Simulation summary

We ran rev-vdW-DF2 on a bilayer of α-In2Se3 (fourfold side down) sliding from AbBcA BaAcB to AbBcA CbBaC stacking (sites lettered from the bottom, anions in capitals) (remark: not checked against measurements; a layer's own planes slip at some shifts, so it may keep its form only by symmetry) and found that its in-plane lattice constant held at the single-layer value is 4.057 Å. When an antiparallel bilayer of SnSe2 on HfSe2 sliding from AbC AcB to AbC BaC stacking (sites lettered from the bottom, anions in capitals, strained to a common lattice) is calculated with rev-vdW-DF2 (remark: not checked against measurements), the lattice constant a is 3.783 Å, the change in electrostatic potential difference across the slab (vacuum above minus vacuum below) is -111.7 mV and the magnitude of ΔP_2D/2 on switching (out-of-plane dipole per unit area) is 0.495 pC/m. When parallel-stacked bilayer WSe2 along the AbA BcB → AbA CaC sliding path (biaxial strain of +2%, stacking sequence read from the bottom up, capital letters denote anions) is calculated with optB86b-vdW (remark: not checked against measurements), the lattice constant (fixed at the monolayer value under this strain) is 3.363 Å, the change in electrostatic potential difference across the slab (vacuum above minus vacuum below) is 116.4 mV, the magnitude of ΔP_2D/2 on switching (out-of-plane dipole per unit area) is 0.515 pC/m, the monolayer C11^2D is 108.2 N/m and the monolayer C12^2D is 20.3 N/m. When a 4-layer stack of H-MoTe2 in AbA CaC AcA CaC stacking (stacking notation starts at the bottom, capitals mark anions) is calculated with r2SCAN+rVV10, the in-plane lattice constant held at the single-layer value is 3.536 Å. When a 5-layer stack of WS2 in AbA BaB CbC BcB CbC stacking (stacking notation starts at the bottom, capitals mark anions) is calculated with r2SCAN+rVV10, the in-plane lattice constant held at the single-layer value is 3.173 Å. When α-In2Se3-like monolayer Ga2Se3 (biaxial strain ε = +1%, relaxation started from a polar configuration, tetrahedrally coordinated metal below and octahedrally coordinated metal above) is calculated with r2SCAN+rVV10 (remark: not checked against measurements), the lattice constant a is 3.814 Å, the thickness measured from the bottom atomic plane to the top atomic plane is 6.25 Å, the height of the middle anion above the metals' mean is 0.365 Å, the 2D sheet polarization normal to the plane (positive toward the top) is -11.11 pC/m, the vacuum-to-vacuum electrostatic potential step (top minus bottom) is -1.255 V and the mean in-plane 2D stress (positive if tensile) is 1.32 N/m. When a bilayer of H-MoSTe (Te-Mo-S from the bottom) on WSe2 sliding from AbA BcB to AbA CaC stacking (registry given bottom first, anions in caps, strained to a shared lattice constant a) is calculated with r2SCAN+rVV10 (remark: not checked against measurements), the lattice constant a is 3.325 Å, the equi-biaxial in-plane strain ε_∥ in WSe2 is 0.66 %, the biaxial strain of the H-MoSTe (Te-Mo-S from the bottom) layer is -0.74 %, the magnitude of the electrostatic potential step across a lone H-MoSTe layer on this lattice is 1.536 V, the change in electrostatic potential difference across the slab (vacuum above minus vacuum below) is 67.3 mV and the magnitude of ΔP_2D/2 on switching (out-of-plane dipole per unit area) is 0.298 pC/m. We ran DFT-LDA on AbA/CaC/BcB/CbC-stacked 4-layer MoSe2 (stacking notation starts at the bottom, capitals mark anions) (remark: not checked against measurements) and found that its in-plane lattice constant held at the single-layer value is 3.244 Å, its electrostatic potential jump from the vacuum below to the vacuum above is 138.0 mV and its 2D sheet polarization normal to the plane (positive toward the top) is 1.222 pC/m.